## aqueous [Ni(C2H8N2)(OH)(H2O)3]⁺, octahedral, triplet, ligand bound by 2 amine N; ligand, in any protonation state: ethylenediamine
B3LYP-D4/C-PCM with no outer waters results
shortest bond length from Ni to the ligand's amine N: 2.090 Å
longest bond length from Ni to the ligand's amine N: 2.095 Å
Ni–OOH distance: 2.027 Å
shortest Ni–Ow bond distance: 2.156 Å
longest Ni–water bond distance: 2.221 Å